First-principles data

Calculations on the (111) surface of L12 HfAl3 [Pm-3m] (16.4 Å film) with PET-OMAD-S (machine-learned potential) yield a surface energy of 1.21 J/m2.
With PBE, we obtain for the (10-10) surface of PtTe2 [P-3m1] (14.0 Å film) a surface energy of 0.52 J/m2.
With r²SCAN, we obtain for the rutile rhodium(IV) oxide(0 0 1) surface (7.7 Å film) (remark: doubtful: it includes the strain energy of another functional's geometry) a surface energy of 2.30 J/m2.
Calculations on the AgLiCl2(10-10) surface [R-3m] (7.5 Å film) with LDA (remark: doubtful: it includes the strain energy of another functional's geometry) yield a surface energy of 0.35 J/m2.
With PBE+D3(BJ), we obtain for the (100) surface of In5P2As2Sb [Imm2] (8.7 Å film) a surface energy of 0.65 J/m2.
Calculations on the gallium orthoniobate(1 0 0) surface [C2/m] (11.9 Å film) with PBEsol yield a surface energy of 1.23 J/m2.
Calculations on the B3 magnesium selenide(1 1 0) surface (12.6 Å film) with PET-OMAD-S (machine-learned potential) yield a surface energy of 0.48 J/m2.
Calculations on the Ca2VN3(0 0 1) surface [C2/c] (5.7 Å film) with CHGNet 0.3.0 (machine-learned potential) yield a surface energy of 0.59 J/m2.